First-principles data

Formula & Symmetry & Case & Functional & Remark & Result \\
\hline
Co5Ni2Pt5 & P-1 & - & r²SCAN & - & atomic volume 12.9 Å³/atom \\
MgNiTi2O6 & R3 & - & r2SCAN+U & - & magnetic moment per atom 0.00 μB per atom \\
Au4BaK2 & Pmma & - & r²SCAN & - & atomic volume 30.5 Å³/atom \\
NbCuF8 & P2/c & - & r2SCAN+rVV10 & - & mass density 4.05 g/cm3; decomposition energy (negative if stable) 28 meV/atom; cohesive energy (E_coh) 4.47 eV per atom \\
Ga2BeGeAs4 (103) & I-42m & - & r²SCAN & - & surface formation energy 0.94 J m-2 \\
AgMo2O7 & P-1 & (10-1) surface, on: anion & r2SCAN+U & - & H adsorption energy at an anion site -1.76 eV \\
Zn2Ti2N (0001) & P-3m1 & - & r²SCAN & - & WF 4.47 eV \\
TiTa3Os4Ir4Zn3Al & P-43m & - & r²SCAN & - & mass density 16.62 g/cm3; cohesive energy (E_coh) 6.67 eV per atom; electronic DOS g(EF) 0.01 per eV per atom \\
Sm2KAsS2 & P-3m1 & neutral V_S center & r2SCAN+rVV10 & 4f moments left out & change in total cell magnetization due to one vacancy 1.04 μ_B \\
Mg3V2O8 (magnesium orthovanadate) & P4_332 & - & HSE06 & - & formation energy -2.67 eV per atom \\
RuCo2V & Cmcm & - & r²SCAN & - & calculated bandgap 0.00 eV \\
LiGeSeS & P21/c & against: water & G₀W₀@r2SCAN & - & calculated G₀W₀ gap 3.00 eV \\